| Compound | Symmetry | Case | Theory | Result |
|---|---|---|---|---|
| monoclinic KTl2NpBr6 | P21/c, no. 14 | - | r2SCAN+U | K 3p orbital occupancy per atom 6.0; barycentre of the filled part of the K 3p band referenced to the valence band edge Ev -13.16 eV; Tl 6s orbital occupancy per atom 2.0; barycentre of the filled part of the Tl 6s band referenced to the valence band edge Ev -4.26 eV; Tl 6p orbital occupancy per atom 0.7; Np 6d orbital occupancy per atom 1.7 |
| YbPt(CO3)2 | P-1 | - | r2SCAN | Drude plasma energy ħΩ_p 0.67 eV; root-mean-square Fermi velocity 0.67 ×10⁵ m/s; figure of merit ρ0λ 87.4 ×10⁻¹⁶ Ω m²; lowest Drude plasma frequency 0.24 eV; ωp,max 0.99 eV; ρ0λ along the best axis 41.7 ×10⁻¹⁶ Ω m² |
| monoclinic Na2InCrO4 | P2/m, no. 10 | - | r2SCAN+U | In 5s orbital occupancy per atom 0.6; barycentre of the filled part of the In 5s band referenced to the valence band edge Ev -5.08 eV; In 5p orbital occupancy per atom 0.7; barycentre of the filled part of the In 5p band referenced to the valence band edge Ev -3.58 eV; Cr 3d orbital occupancy per atom 4.1; barycentre of the filled part of the Cr 3d band referenced to the valence band edge Ev -1.75 eV |
| BaPt3Au2 | P6/mmm | - | r2SCAN | Ba 5p orbital occupancy per atom 6.0; centre of gravity of the occupied Ba 5p states with respect to the Fermi energy -12.97 eV; Pt 5d orbital occupancy per atom 9.2; centre of gravity of the occupied Pt 5d states with respect to the Fermi energy -2.58 eV; Au 5d orbital occupancy per atom 9.7; centre of gravity of the occupied Au 5d states with respect to the Fermi energy -4.33 eV |
| tetragonal MgCo4Si6 | I-42m, no. 121 | - | r2SCAN | C11 323 GPa; C12 81.1 GPa; C13 87.8 GPa; C33 350 GPa; C44 114 GPa; C66 39.7 GPa |
| monoclinic K2LiNpS4 | P2/m, no. 10 | 237Np Mössbauer spectroscopy | r2SCAN | δIS (Np, rel. to NpAl2) -18 mm/s |
| monoclinic PdSn4P2 | P2/m, no. 10 | - | r2SCAN+rVV10 | Pd 4d partial density of states at the Fermi level per eV per Pd atom 0.21; Sn 5s partial density of states at the Fermi level per eV per Sn atom 0.090; Sn 5p partial density of states at the Fermi level per eV per Sn atom 0.19; P 3p partial density of states at the Fermi level per eV per P atom 0.13 |
| orthorhombic Y2Pd5Pt5 | Pmmm, no. 47 | - | r2SCAN | average atomic basin volume of yttrium from Bader analysis 15.4 Å³; average atomic basin volume of palladium from Bader analysis 16.9 Å³; average atomic basin volume of platinum from Bader analysis 19.8 Å³ |
| rhombohedral CaSc2Pd4Ga | R-3m, no. 166 | - | r2SCAN | average atomic basin volume of calcium from Bader analysis 12.8 Å³; average atomic basin volume of scandium from Bader analysis 11.0 Å³; average atomic basin volume of palladium from Bader analysis 23.7 Å³; average atomic basin volume of gallium from Bader analysis 14.4 Å³ |
| rhombohedral CsNaV2Br8 | R-3, no. 148 | - | r2SCAN+U+rVV10 | mh (∥ ab) 12 m₀; c-axis hole effective mass 6.1 m₀ |
| CsGeH | P21/m | - | r2SCAN+rVV10 | average atomic basin volume of cesium from Bader analysis 39.8 Å³; average atomic basin volume of germanium from Bader analysis 32.0 Å³; average atomic basin volume of hydrogen from Bader analysis 9.4 Å³ |
| cubic TiCoNiGe | F-43m, no. 216 | - | r2SCAN | relative change in magnetic moment per unit volumetric strain, (dM/M)/(dV/V) 1.30; hydrostatic bulk modulus 183 GPa |